{"formula": "structurally amorphous Mo72Si18N10", "case": "rapidly cooled from the liquid state", "xc": "r2SCAN on PBEsol geometries", "remark": "a learned potential made the glass", "rough share of the projected density of states at the Fermi level (on Mo) [%]": 97, "rough share of the projected density of states at the Fermi level (on Si) [%]": 2, "rough share of the projected density of states at the Fermi level (on N) [%]": 1}
{"formula": "scandium trialuminide", "sg": "Pm-3m", "case": "Ni randomly substituted for Al, Al-site fraction 4%, overall site fraction 2.9/100", "xc": "r2SCAN on PBEsol geometries", "rough share of the projected density of states at the Fermi level (on Sc) [%]": 65, "rough share of the projected density of states at the Fermi level (on Al) [%]": 24, "rough share of the projected density of states at the Fermi level (on Ni) [%]": 11}
{"formula": "ruthenium", "sg": "P63/mmc", "case": "As randomly substituted for Ru, 12.0 defects per 100 lattice sites", "xc": "r2SCAN on PBEsol geometries", "rough share of the projected density of states at the Fermi level (on Ru) [%]": 98, "rough share of the projected density of states at the Fermi level (on As) [%]": 2}
{"formula": "structurally amorphous Ti45Al30O25", "case": "rapidly cooled from the liquid state", "xc": "r2SCAN on PBEsol geometries", "remark": "a learned potential made the glass", "rough share of the projected density of states at the Fermi level (on Ti) [%]": 92, "rough share of the projected density of states at the Fermi level (on Al) [%]": 4, "rough share of the projected density of states at the Fermi level (on O) [%]": 4}
{"formula": "amorphous Ti48Al12O40", "case": "melt-quenched", "xc": "r2SCAN on PBEsol geometries", "remark": "a learned potential made the glass", "rough share of the projected density of states at the Fermi level (on Ti) [%]": 93, "rough share of the projected density of states at the Fermi level (on Al) [%]": 2, "rough share of the projected density of states at the Fermi level (on O) [%]": 6}
{"formula": "nickel monoaluminide", "sg": "Pm-3m", "case": "Ag randomly substituted for Al, Al-site fraction 6%, overall site fraction 2.8/100", "xc": "r2SCAN on PBEsol geometries", "rough share of the projected density of states at the Fermi level (on Ni) [%]": 91, "rough share of the projected density of states at the Fermi level (on Al) [%]": 8, "rough share of the projected density of states at the Fermi level (on Ag) [%]": 2}
{"formula": "structurally amorphous Ru72Ta18N10", "case": "rapidly cooled from the liquid state", "xc": "r2SCAN on PBEsol geometries", "remark": "a learned potential made the glass", "rough share of the projected density of states at the Fermi level (on Ru) [%]": 88, "rough share of the projected density of states at the Fermi level (on Ta) [%]": 10, "rough share of the projected density of states at the Fermi level (on N) [%]": 1}
{"formula": "structurally amorphous Ta60Al15C25", "case": "rapidly cooled from the liquid state", "xc": "r2SCAN on PBEsol geometries", "remark": "a learned potential made the glass", "rough share of the projected density of states at the Fermi level (on Ta) [%]": 94, "rough share of the projected density of states at the Fermi level (on Al) [%]": 2, "rough share of the projected density of states at the Fermi level (on C) [%]": 4}
{"formula": "structurally amorphous Mo45N30O25", "case": "rapidly cooled from the liquid state", "xc": "r2SCAN on PBEsol geometries", "remark": "a learned potential made the glass", "rough share of the projected density of states at the Fermi level (on Mo) [%]": 88, "rough share of the projected density of states at the Fermi level (on N) [%]": 6, "rough share of the projected density of states at the Fermi level (on O) [%]": 6}
{"formula": "structurally amorphous Mo72Si18O10", "case": "rapidly cooled from the liquid state", "xc": "r2SCAN on PBEsol geometries", "remark": "a learned potential made the glass", "rough share of the projected density of states at the Fermi level (on Mo) [%]": 97, "rough share of the projected density of states at the Fermi level (on Si) [%]": 2, "rough share of the projected density of states at the Fermi level (on O) [%]": 2}
{"formula": "amorphous Ta36Al24C40", "case": "melt-quenched", "xc": "r2SCAN on PBEsol geometries", "remark": "some light atoms bonded to each other; a learned potential made the glass", "rough share of the projected density of states at the Fermi level (on Ta) [%]": 80, "rough share of the projected density of states at the Fermi level (on Al) [%]": 5, "rough share of the projected density of states at the Fermi level (on C) [%]": 14}
{"formula": "amorphous Sc2Al", "case": "melt-quenched", "xc": "r2SCAN on PBEsol geometries", "remark": "a learned potential made the glass", "rough share of the projected density of states at the Fermi level (on Sc) [%]": 96, "rough share of the projected density of states at the Fermi level (on Al) [%]": 4}